Simulation summary

We ran PET-OMat-S (machine-learned potential) on cobalt nickel silicide (Co3NiSi8) (Cmmm) (uniaxially strained by -1% along [100]) and found that its volume per atom is 12.8 Å³/atom.